At the a dielectric-dependent hybrid with spin–orbit coupling level, the KNbO3/KTa0.5Nb0.5O3 heterojunction (substrate: SrTiO3(001)) shows a ΔE_v (KNbO3 relative to KTa0.5Nb0.5O3) of 0.091 eV, a theoretical E_g(KNbO3) of 2.983 eV and a theoretical E_g(KTa0.5Nb0.5O3) of 3.378 eV.
At the dielectric-dependent PBE0 level, the amorphous La0.6Si0.4O1.46N0.16–4H-SiC interface (remark: a learned potential made the glass) shows a theoretical dielectric film band gap (E_g) of 5.354 eV.
At the HSE06 with r2SCAN's spin-orbit shift level, 1L-InSe/1L-Mo0.25W0.75Te2 shows a theoretical E_g(Mo0.25W0.75Te2) of 1.223 eV and a theoretical E_g(InSe) of 2.388 eV.
At the r2SCAN+rVV10 level, Cr(110) on an olivine-structured Mg2SiO4(100) substrate shows an interfacial separation of 2.11 Å.
At the r2SCAN meta-GGA level, an YSe/Si(001) Schottky junction shows a γ_int of 0.46 J/m^2.
At the r2SCAN+rVV10 level, an I41/amd Sn(100)/P41212 MgAs4(101) stack shows a shortest nearest-neighbor distance across the interface of 2.70 Å and an interface dipole potential of -0.20 eV.
At the r2SCAN meta-GGA level, LaTe on AlGaN2(000-1) shows a γ_int of 1.79 J/m^2.
At the HSE06 with spin–orbit coupling level, Cd0.75Mg0.25S0.6875Te0.3125/Hg0.1875Zn0.8125Te on GaSb(001) shows a ΔE_c (Hg0.1875Zn0.8125Te relative to Cd0.75Mg0.25S0.6875Te0.3125) of 0.507 eV, a ΔE_v (Cd0.75Mg0.25S0.6875Te0.3125 relative to Hg0.1875Zn0.8125Te) of -0.699 eV, a theoretical E_g(Cd0.75Mg0.25S0.6875Te0.3125) of 1.638 eV and a theoretical E_g(Hg0.1875Zn0.8125Te) of 1.446 eV.
At the HSE06 with spin–orbit coupling level, In0.0625Al0.9375As/Ge on GaAs(110) shows a ΔE_v (In0.0625Al0.9375As relative to Ge) of -1.156 eV, a theoretical E_g(In0.0625Al0.9375As) of 1.897 eV and a theoretical E_g(Ge) of 0.711 eV.
At the r2SCAN meta-GGA level, largely disordered Mg on amorphous HfO2 with 2 O/nm² between them (remark: a learned potential made the glass; this method failed its lab check) shows a gate electrode EWF of 3.284 eV.
At the r2SCAN+rVV10 level, a Fm-3m Ag(111)/I-42d CuAlS2(110) stack (remark: this method failed a lab check: work of separation) shows a work of separation of 0.90 J/m^2.
According to r2SCAN+rVV10 with HSE06 band edges, I-42d CdGeAs2(100) on P63cm YInO3(11-20) has a ΔE_v (CdGeAs2 relative to YInO3) of 2.81 eV and a ΔE_c (CdGeAs2 relative to YInO3) of -0.31 eV.
According to r2SCAN+rVV10, Pm-3m MgPd(100) on P-3m1 BaMg2Bi2(10-11) (remark: this method failed a lab check: work of separation) has a work of separation of 1.67 J/m^2.
At the r2SCAN with HSE06 band edges level, Ni2In3 on GaN(0001) (remark: this method failed its lab check) shows a Schottky barrier to the conduction band of 0.81 eV and a Schottky barrier to the valence band of 2.34 eV.
At the r2SCAN+rVV10 level, V(110) on a TiO2-terminated cubic perovskite-structured SrTiO3(001) substrate (remark: this method failed a lab check: a work of adhesion's change between two substrates) shows a work of separation of 3.05 J/m^2, an adhesion energy W_ad (capped at twice the metal's surface energy) of 3.05 J/m^2 and a contact angle θ of 88 °.
According to r2SCAN+rVV10, a Fm-3m LaTe(100)/P-4m2 AlInAs2(100) [zincblende (110)] stack (remark: this method failed a lab check: work of separation) has a work of separation of 0.98 J/m^2.
At the r2SCAN+rVV10 level, R3m BaTiO3(11-20) on Fm-3m SrS(100) shows a work of separation of 0.53 J/m^2, a shortest nearest-neighbor distance across the interface of 2.46 Å and an interface dipole potential of 0.47 eV.
At the r2SCAN with HSE06 band edges level, a TaMoN/AlSb(001) Schottky junction (remark: this method failed its lab check) shows a Schottky barrier to the conduction band of 1.11 eV and a Schottky barrier to the valence band of 0.46 eV.
According to r2SCAN+rVV10 with HSE06 band edges, monolayer ZrNCl on Al(110) (remark: this method failed a lab check: a barrier's change between two contacts, against spectra) has a Schottky barrier to the conduction band of 0.159 eV and a Schottky barrier to the valence band of 2.723 eV.
At the r2SCAN with HSE06 band edges level, a VH2/6H-SiC(0001) Schottky junction (remark: this method failed its lab check) shows a Schottky barrier to the conduction band of 0.25 eV and a Schottky barrier to the valence band of 2.65 eV.
According to r2SCAN+rVV10 with HSE06 band edges, the Fd-3m Ge(100)/Fm-3m BaS(100) heterojunction has a ΔE_v (Ge relative to BaS) of 1.75 eV and a ΔE_c (Ge relative to BaS) of -0.65 eV.
According to r2SCAN with HSE06 band edges, ErPt3 on AlGaAs2(001) (remark: this method failed its lab check; 4f levels left out) has a Schottky barrier to the conduction band of 0.90 eV and a Schottky barrier to the valence band of 0.84 eV.
At the r2SCAN+rVV10 with HSE06 band edges level, the WSi2(110)/PdS2 monolayer contact (remark: the sheet didn't stay whole; this method failed a lab check: a barrier's change between two contacts, against spectra) shows a Schottky barrier to the conduction band of 0.723 eV and a Schottky barrier to the valence band of 1.514 eV.
According to r2SCAN+rVV10, an I4/mmm Pa(110)/R-3m Sb(0001) stack has a work of separation of 1.47 J/m^2, a shortest nearest-neighbor distance across the interface of 3.02 Å and a Φ(Pa) − Φ(Sb) of -0.66 eV.